r2SCAN run on defect complex V_O + 2 H near the heterointerface of an amorphous La2O3 film on amorphous SiO2, 1.8 Å into the a-La2O3 from interface 1 (remark: one site in one model; includes a wider rearrangement of the stack; the same calculation in HSE06 missed its lab check) finished: (+2/0) charge transition level above the a-La2O3 VBM = 2.61 eV
HISS run on oxygen vacancy near the a-La2O3/a-HfO2 interface, mixed Hf/La coordination (3 Hf, 1 La), 1.3 Å inside a-HfO2 from interface 1 (remark: one site in one model; a metastable level in HSE06; the glass itself may hold the carrier; the defect moves or rebonds away from this site; a nearby site is lower; a lower state of another sort isn't counted; includes a wider rearrangement of the stack; a lower structure may be missing; the same calculation in HSE06 missed its lab check) finished: (+2/+1) charge transition level above the a-La2O3 VBM = 4.91 eV